Simulation summary

Within r2SCAN meta-GGA, a C dangling bond (backed by three Si, a C adatom over a second-layer C) with N in place of the C near the interface of SiO2 on the polar faces of 4H-SiC (0.4 Å into the a-SiO2 from interface 1, (0001) Si face of 4H-SiC in contact with SiO2) (remark: one site in one model; a metastable level in HSE06; includes a wider rearrangement of the stack; the carrier is trapped on other atoms nearby; the same calculation in HSE06 missed its lab check) is found to have a position of the 0/-1 charge transition level relative to the valence-band maximum of 4H-SiC of 1.61 eV.